DFT results

At the r2SCAN level, V12CoAl3(001) in Pmmm, no. 47 (terminated by half a plane of V over V2Al) shows a WF of 3.90 eV.
At the r²SCAN+rVV10 level, a randomly substituted solid solution of Zr0.762W0.238S2 in P-3m1, no. 164 shows a mean nearest-neighbour Zr–S distance of 2.56 Å and a mean nearest-neighbour W–S distance of 2.47 Å.